tetragonal Ni4Al3 (I4/mmm); MACE-MPA-0 (machine-learned potential); average volume per atom 12.2 Å³/atom